## Mo8O15N (space group P1)
r²SCAN, from the Fermi surface results
mean plasma frequency: 2.42 eV

## Cs5GeSb2As (space group Pnma)
HSE06 hybrid DFT results
formation energy: -0.44 eV per atom

## MgZr3O (space group Cmcm)
r2SCAN meta-GGA results
net magnetic moment: 0.00 μB per atom

## 4H-SiC, temperature: 300
Boltzmann equation in the hybrid HSE06 results
mean lattice thermal conductivity at 300 K by the Boltzmann equation in HSE06: 434.75 W/(m K)
lattice thermal conductivity in its worst direction at 300 K by the Boltzmann equation in HSE06: 367.02 W/(m K)
ratio of the best direction's lattice thermal conductivity to the worst's at 300 K by the Boltzmann equation in HSE06: 1.28
mean width of the phonons, as a share of their frequency, at 300 K by the Boltzmann equation in HSE06: 0.12 %
share of the lattice thermal conductivity that is tunnelling between modes at 300 K by the Boltzmann equation in HSE06: 0.08 %
lab value: thermal conductivity 5 W/(cm K) (4H)

## ZrNbN (space group P4/mmm), spin-orbit: if heavy
r2SCAN meta-GGA results
logarithmic mean energy of the phonons that couple in r2SCAN, with any correction for spin-orbit coupling: 20.5 meV
London penetration depth without defects in r2SCAN, with any correction for spin-orbit coupling: 56 nm
coherence length without defects in r2SCAN, with any correction for spin-orbit coupling: 48 nm
spread of the superconducting gap over the Fermi surface in r2SCAN, with any correction for spin-orbit coupling: 40 %
product of λ and the phonons' mean square energy in r2SCAN, with any correction for spin-orbit coupling: 600 meV²

## YAlSi (space group P-6m2), (0001) slab
r2SCAN meta-GGA results
surface energy: 1.44 J/m²

## Sc3V5N (space group P4/mmm)
r2SCAN meta-GGA results
shear modulus: 60 GPa
Young's modulus: 154 GPa

## MgAu2Ga (space group P63/mmc)
r2SCAN meta-GGA results
bulk modulus: 107 GPa